Computed values

Fe2RuGe [F-43m] / r2SCAN / density of states at the Fermi level: 0.57 per eV per atom
PtAg15 [P-6m2] / r2SCAN / occupation n_5d per Pt atom: 9.3 / centroid of the occupied Pt 5d PDOS (EF = 0): -2.30 eV / occupation n_4d per Ag atom: 9.9 / centroid of the occupied Ag 4d PDOS (EF = 0): -4.68 eV